Simulation summary

Task: estimate the PBEsol result for monoclinic InGa3As3Sb [Cm].
Answer: closest atom–atom distance 2.418 Å

Task: estimate the PBEsol result for ScAlN2 [C2/m].
Answer: closest atom–atom distance 2.052 Å

Task: estimate the PBEsol result for monoclinic Ta3CN2 [Cm].
Answer: closest atom–atom distance 2.216 Å

Q: What does PBEsol give for Cu2SnS3 [Cc]?
A: The closest atom–atom distance is 2.271 Å.

Task: estimate the PBE result for monoclinic Nb2AsP [Cm].
Answer: closest atom–atom distance 2.532 Å

Q: What does PBEsol give for monoclinic TaNbC2 [C2/m]?
A: The closest atom–atom distance is 2.199 Å.

Q: What does LDA give for monoclinic Ta2NbAl9 [C2/m]?
A: The closest atom–atom distance is 2.684 Å.

Q: What does PBEsol give for monoclinic TiGe2O6 [C2]?
A: The closest atom–atom distance is 1.756 Å.

Q: What does PBEsol give for monoclinic MnVSi2 [P2_1]?
A: The closest atom–atom distance is 2.253 Å.

Q: What does PBEsol give for monoclinic HfZr5N6 [C2/m]?
A: The closest atom–atom distance is 2.237 Å.

Task: estimate the r2SCAN result for monoclinic MgZn4O5 [C2/m].
Answer: closest atom–atom distance 2.106 Å

Q: What does PBEsol give for monoclinic NaAgCo2O4 [C2/m]?
A: The closest atom–atom distance is 1.917 Å.

Q: What does PBEsol give for Ge4Si3C [Cm]?
A: The closest atom–atom distance is 1.949 Å.

Task: estimate the PBE result for monoclinic ZrTiGe2Si2 [C2].
Answer: closest atom–atom distance 2.633 Å

Q: What does r2SCAN give for monoclinic Al5PAs3Sb [Cm]?
A: The closest atom–atom distance is 2.385 Å.

Task: estimate the PBE result for monoclinic NiCdSb4 [P2_1/c].
Answer: closest atom–atom distance 2.537 Å

Task: estimate the PBEsol result for Hf2N2O [C2/m].
Answer: closest atom–atom distance 2.046 Å

Task: estimate the PBEsol result for monoclinic Ti2WSi6 [C2/m].
Answer: closest atom–atom distance 2.598 Å

Task: estimate the PBE result for monoclinic copper diphosphide [P2_1/c].
Answer: closest atom–atom distance 2.208 Å

Q: What does PBEsol give for monoclinic Pb4SSe2Te [C2/m]?
A: The closest atom–atom distance is 2.984 Å.

Task: estimate the r2SCAN result for monoclinic In2GaAlSb4 [Cm].
Answer: closest atom–atom distance 2.655 Å

Task: estimate the PBEsol result for monoclinic HfTiSi4 [P2/c].
Answer: closest atom–atom distance 2.512 Å

Q: What does PBEsol give for monoclinic GeSi2C2Sn [Cm]?
A: The closest atom–atom distance is 1.889 Å.

Task: estimate the PBE result for monoclinic Mo6C5 [C2/m].
Answer: closest atom–atom distance 1.997 Å